First-principles data

Ca₂₃HgSb₈B₈O₂₄ [P3] by DFT-r2SCAN (remark: or more) → m*e along the heaviest axis 50 m_0
TiBiNaO₄ [P2/c] by r2SCAN+rVV10 (remark: or more) → m*e along the heaviest axis 50 m_0, hole effective mass in the heaviest direction 50 m_0
TiBiLiO₄ [P2₁/c] by r2SCAN+rVV10 (remark: or more) → m*e along the heaviest axis 50 m_0
Ti₃Bi₂Na₂O₁₀ [Pc] by r2SCAN+rVV10 (remark: or more) → m*e along the heaviest axis 50 m_0, hole effective mass in the heaviest direction 50 m_0